Computed values

| Compound | Symmetry | Theory | Remark | Result |
|---|---|---|---|---|
| BaHfAsPO8 | Cm | DFT-HSE06 | - | min. P–1NN distance 1.504 Å; maximum first-shell P–neighbour separation r_max 1.549 Å |
| Ga2Al6P6BiSb | Cm | DFT-r2SCAN | - | min. P–1NN distance 2.362 Å; maximum first-shell P–neighbour separation r_max 2.422 Å |
| Sc6AsP2Sb3 | C2/m | DFT-r2SCAN | - | min. P–1NN distance 2.694 Å; maximum first-shell P–neighbour separation r_max 2.700 Å |
| C2H8FN4O4P | Cc | HSE06+D3 | - | min. P–1NN distance 1.480 Å; maximum first-shell P–neighbour separation r_max 1.572 Å |
| MoPO5 | C2/c | DFT-r2SCAN | doubtful | min. P–1NN distance 1.523 Å |
| TaNb3As2P2 | C2 | DFT-r2SCAN | - | min. P–1NN distance 2.528 Å; maximum first-shell P–neighbour separation r_max 2.569 Å |